Computed values

[r2SCAN meta-GGA] BaSr2MgO [P4/mmm] (remark: doubtful: the cell and its end members may not have kept one structure): energy of mixing from Ba3MgO and Sr3MgO in the Pm-3m structure = 1.553 meV/atom